Simulation summary

| Compound | Symmetry | Functional | Remark | Magnetic moment [μB per atom] |
|---|---|---|---|---|
| C14 TiCr2 | No. 194 | r²SCAN | - | 0.00 |
| TlReO4 | I41/a | r²SCAN | - | 0.00 |
| NiMn2F6 | No. 3 | r²SCAN+U | - | 0.56 |
| Ni2F5 | No. 65 | r²SCAN+U | - | 0.00 |
| La2Te3 | R-3m | GGA-PBE | - | 0.00 |
| CuCo2S3 | No. 20 | r²SCAN | - | 0.00 |
| NaEuCl3 | No. 161 | r²SCAN+rVV10 | - | 1.40 |
| trirutile CoTa2O6 | - | r²SCAN+U | - | 0.00 |
| MgNiTi2O6 | R-3 | r²SCAN+U | the magnetic order is undecided | 0.20 |
| Cs4BiZnCl3 | P3m1 | r²SCAN+rVV10 | - | 0.00 |
| LiBePO4 | Pc | r²SCAN | - | 0.00 |
| YNiSnH | No. 62 | GGA-PBE | - | 0.00 |